## AlPS<sub>2</sub>Se<sub>2</sub> (No. 5)
GGA-PBEsol results
remark: doubtful
orientationally averaged effective hole mass (harmonic average): 0.755 m_e

## Al<sub>4</sub>N<sub>3</sub>As (No. 8)
HSE results
remark: doubtful
calculated band gap: 0.27 eV

## Cs2NaAsCl6 (Fm-3m)
AM05 results
calculated min. direct gap: 3.218 eV

## Pt-Ag compound Pt<sub>8</sub>Ag (No. 139)
SevenNet-l3i5 (machine-learned potential) results
formation energy per atom: 0.02 eV atom⁻¹

## TiRuTe (titanium ruthenium telluride) (No. 216), at the lattice parameters of ZrRuTe
evGW0@r2SCAN results
calculated min. direct gap: 0.645 eV

## MgGeZn<sub>3</sub>O<sub>5</sub> (No. 44)
HISS results
atomic volume: 12.5 Å³/atom

## Ca2NI (P63/mmc), +1% biaxial strain in the (10-10) plane
GGA-PBEsol results
E(ε) − E(0): 1.563 meV atom⁻¹
mean biaxial stress (tension positive): 1.118 GPa

## CsRb2BiF6 (R3), +1% biaxial strain in the (0001) plane
r²SCAN results
atomic volume: 23.4 Å³/atom

## CaZn<sub>3</sub>Ge (calcium zinc germanide) (No. 99)
r²SCAN results
atomic volume: 18.5 Å³/atom

## NaPbSeI (No. 160)
AM05 results
remark: doubtful: it includes the strain energy of another functional's geometry
formation energy per atom: -0.88 eV atom⁻¹

## Sn<sub>3</sub>Se<sub>4</sub>Te<sub>2</sub> (No. 164)
r2SCAN+rVV10 results
lattice parameter a: 3.918 Å
unit cell dimension c: 19.16 Å
volumetric mass density: 6.044 g/cc
average nearest-neighbor distance ⟨d<sub>NN</sub>⟩: 2.779 Å

## C15 Laves phase TaV<sub>2</sub>
r²SCAN results
remark: without LO-TO splitting
highest optical phonon frequency at Γ: 366 cm⁻¹

## V<sub>2</sub>W<sub>2</sub>CN<sub>3</sub> (No. 25)
r2SCAN+SOC results
atomic volume: 9.5 Å³/atom

## Cu-In-Sn compound Cu<sub>10</sub>InSn (No. 12), -2.4% biaxial strain in (010), no Poisson relaxation
r²SCAN results
remark: doubtful
DOS within ~0.4 eV of E<sub>F</sub>: 0.261 states/eV per atom

## TlNO3 (R3m), on the lattice of KNO3
HSE06+BSE results
E<sub>B</sub> of the lowest-lying direct exciton: 2.666 eV
optical gap (lowest bright exciton): 2.679 eV

## MnIrCoGe (manganese iridium cobalt germanide) (No. 216)
PBEsol+SOC results
DOS within ~0.2 eV of E<sub>F</sub>: 0.291 states/eV per atom
maximum site-projected spin moment: 3.284 μ_B
maximum on-site orbital magnetic moment (absolute value): 0.058 μ_B

## LuGaSe<sub>2</sub> (lutetium gallium selenide) (No. 6)
MACE-MPA-0 (machine-learned potential) results
remark: doubtful; without LO-TO splitting
highest optical phonon frequency at Γ: 201 cm⁻¹

## KNa2Bi (Fm-3m)
PBEsol+D3(BJ) results
Voigt–Reuss–Hill shear modulus: 16.51 GPa
E<sub>Hill</sub>: 39.28 GPa
elastic stiffness constant C<sub>11</sub>: 35.01 GPa
elastic stiffness constant C<sub>12</sub>: 14.12 GPa
elastic stiffness constant C<sub>44</sub>: 22.44 GPa

## NaYIn<sub>2</sub>I<sub>6</sub> (sodium yttrium indium iodide) (No. 146)
SevenNet-0 (machine-learned potential) results
Voigt–Reuss–Hill shear modulus: 4.24 GPa
E<sub>Hill</sub>: 11.43 GPa
elastic stiffness constant C<sub>11</sub>: 19.65 GPa
elastic stiffness constant C<sub>12</sub>: 12.20 GPa
elastic stiffness constant C<sub>13</sub>: 9.19 GPa
elastic stiffness constant C<sub>33</sub>: 14.77 GPa

## ordered La<sub>3</sub>As<sub>1.5</sub>P<sub>0.5</sub> (No. 8), uniaxial [100] strain of +1.5%
SevenNet-0 (machine-learned potential) results
remark: without LO-TO splitting
highest optical phonon frequency at Γ: 222 cm⁻¹

## Sr2OI2 (Ibam), +2% biaxial strain in the (100) plane, other dimensions held
GGA-PBEsol results
E(ε) − E(0): 5.514 meV atom⁻¹
mean biaxial stress (tension positive): 1.369 GPa

## Sc-Au-Ag compound Sc<sub>2</sub>AuAg<sub>3</sub> (No. 99)
r²SCAN results
DOS within ~0.2 eV of E<sub>F</sub>: 0.367 states/eV per atom

## ordered Sr<sub>0.75</sub>Ca<sub>0.25</sub>O<sub>2</sub> (No. 3)
GGA-PBEsol results
atomic volume: 14.1 Å³/atom

## Hf<sub>2</sub>Nb<sub>3</sub>V<sub>3</sub>S<sub>12</sub> (hafnium niobium vanadium sulfide) (No. 1)
MACE-MPA-0 (machine-learned potential) results
bulk modulus: 49 GPa